orthorhombic Ta3W6NbNi2 [Immm, #71] by rVV10 → D(E) averaged from about 0.4 eV below to about 0.4 eV above EF 0.832 states/eV per atom